DFT results

formula & space group & theory & result \\
\hline
ScIn5O4 & P-3 & r2SCAN & density 6.63 g/cm³; energy above competing phases 69 meV/atom; cohesive energy 4.41 eV/atom; states at Fermi level 0.15 per eV per atom \\
Pb$_2$Se$_3$SnSrTe & Pmmm & r2SCAN+rVV10 & density 6.74 g/cm³; energy above competing phases 62 meV/atom; cohesive energy 3.72 eV/atom; states at Fermi level 0.00 per eV per atom \\
Al$_2$Cd$_4$Li$_5$S$_{12}$V & C2 & r2SCAN & density 3.10 g/cm³; energy above competing phases 20 meV/atom; cohesive energy 3.63 eV/atom \\
Be$_2$MnSb & P3m1 & r2SCAN+rVV10 & density 5.06 g/cm³; energy above competing phases 196 meV/atom; cohesive energy 3.49 eV/atom; states at Fermi level 0.26 per eV per atom \\
BMn$_3$Sb & Pm$\bar{3}$m & r2SCAN & density 6.66 g/cm³; energy above competing phases 194 meV/atom; cohesive energy 3.78 eV/atom; states at Fermi level 0.39 per eV per atom \\
BaSr5TiRu3SbO18 & R3 & r2SCAN & density 5.96 g/cm³; energy above competing phases 29 meV/atom; cohesive energy 5.40 eV/atom \\
Ca4HfAs4 & Cc & r2SCAN & density 4.42 g/cm³; energy above competing phases 86 meV/atom; cohesive energy 4.19 eV/atom \\
KTmAgO2 & R-3m & r2SCAN & density 6.41 g/cm³; energy above competing phases 302 meV/atom; states at Fermi level 0.12 per eV per atom \\
RhTaMoO7 & P63mc & r2SCAN+rVV10 & density 6.05 g/cm³; energy above competing phases 172 meV/atom; cohesive energy 6.02 eV/atom \\
AlSbSiO6 & P212121 & r2SCAN+rVV10 & density 4.98 g/cm³; energy above competing phases 135 meV/atom; cohesive energy 5.64 eV/atom \\
Cu$_2$O$_3$ & Fdd2 & r2SCAN & density 5.92 g/cm³; cohesive energy 3.79 eV/atom \\
Bi$_2$TaTi & C2/m & r2SCAN+rVV10 & density 12.07 g/cm³; energy above competing phases 67 meV/atom; cohesive energy 4.68 eV/atom; states at Fermi level 0.46 per eV per atom \\
NiRh2Sb3 & P21/m & r2SCAN+rVV10 & density 9.72 g/cm³; energy above competing phases 8 meV/atom; cohesive energy 4.60 eV/atom; states at Fermi level 0.42 per eV per atom \\
CoAu2Te5 & P-6m2 & r2SCAN+rVV10 & density 8.60 g/cm³; energy above competing phases 144 meV/atom; cohesive energy 3.12 eV/atom; states at Fermi level 0.52 per eV per atom \\
CaCo$_3$O$_6$ & Cmcm & r2SCAN & density 4.71 g/cm³; energy above competing phases -23 meV/atom; cohesive energy 5.07 eV/atom; states at Fermi level 0.23 per eV per atom \\
CuO$_5$TaTi & P2$_1$/c & r2SCAN & density 5.63 g/cm³; energy above competing phases 46 meV/atom; cohesive energy 6.49 eV/atom \\
La2PtO5 & P-1 & r2SCAN & density 7.53 g/cm³; energy above competing phases 83 meV/atom; cohesive energy 6.01 eV/atom \\
Nb$_3$Ni & Pm$\bar{3}$n & r2SCAN & density 8.60 g/cm³; energy above competing phases 59 meV/atom; cohesive energy 6.05 eV/atom; states at Fermi level 0.95 per eV per atom \\
Li$_5$Mn$_2$O$_8$ & Pm & r2SCAN+U & density 2.70 g/cm³; states at Fermi level 0.45 per eV per atom \\
Cu$_3$Sb$_4$Ti$_3$ & Fdd2 & r2SCAN+rVV10 & density 7.11 g/cm³; energy above competing phases 234 meV/atom; cohesive energy 3.97 eV/atom; states at Fermi level 0.43 per eV per atom \\
Cu$_2$Hg$_2$Se$_5$Sn & C2 & r2SCAN+rVV10 & density 6.89 g/cm³; energy above competing phases 14 meV/atom; cohesive energy 2.97 eV/atom; states at Fermi level 0.01 per eV per atom \\
HfTa$_2$W$_4$ & P1 & r2SCAN & density 17.26 g/cm³; energy above competing phases 56 meV/atom; cohesive energy 7.81 eV/atom; states at Fermi level 0.51 per eV per atom \\
Ag$_2$NbO$_3$ & C2/m & r2SCAN & density 6.44 g/cm³; energy above competing phases 103 meV/atom; cohesive energy 5.09 eV/atom; states at Fermi level 0.14 per eV per atom \\
InNbO$_3$ & R$\bar{3}$ & r2SCAN & density 4.80 g/cm³; energy above competing phases 61 meV/atom; cohesive energy 5.76 eV/atom \\